Formula & Space group & System & Theory & Mean surface energy γ [J/m^2] & Tensile surface stress averaged over both faces and all in-plane directions [N/m] \\
\hline
orthorhombic LaBa$_{2}$GeSe$_{5}$ (001) & Cmc2$_{1}$, #36 & terminated by Ba over Se and, on the other side, terminated by Se over Ba & r2SCAN+rVV10 & 0.65 & 0.1 \\